Calculated properties

| formula | space group | method | result |
|---|---|---|---|
| FeNi2Au | R-3m, No. 166 | PBEsol+SOC | electronic DOS in a window of about ±0.2 eV centered on the Fermi energy 0.900 states/eV per atom; maximum atom-resolved spin moment 2.704 μ_B; maximum absolute m_orb over all atomic sites 0.060 μ_B |
| Sc6C | P-31m, No. 162 | r²SCAN | electronic DOS in a window of about ±0.2 eV centered on the Fermi energy 1.584 states/eV per atom; G_VRH 24.22 GPa; E_VRH 63.95 GPa; stiffness matrix element C11 112.5 GPa; stiffness matrix element C12 47.14 GPa; stiffness matrix element C13 20.92 GPa |